DFT results

r2SCAN+rVV10 gives AlN(0001), with NH2 on three in four of the top Al atoms and NH3 on the rest, after adsorbing 6.0 HCl per nm² (1.00 nm² cell) (remark: from a provisional projection; the polar slab has an unscreened field) a mean H-N ICOHP (added H bonded to 1 N) of -8.62 eV and a mean H-N bond order ICOBI (added H bonded to 1 N) of 0.80.
r2SCAN+rVV10 predicts that Si3N4(10-10) (β phase, clean surface + 1.5 adsorbed HBr per nm²) (1.32 nm² slab cell) (remark: a rebuilt layer, which a real surface needn't reach; from a provisional projection) has a mean H-N ICOHP (added H bonded to 1 N) of -8.60 eV and a mean H-N bond order ICOBI (added H bonded to 1 N) of 0.81.